Calculations on CoMnF4 (space group C2/m) with r2SCAN+U yield a mass density of 4.30 g cm⁻³ and a formation energy ΔE_cp relative to the most competing phases of 65 meV per atom.
Calculations on LaThAl2 (space group P21/m) with r2SCAN yield a net magnetic moment μ of 0.3 μ_B/atom.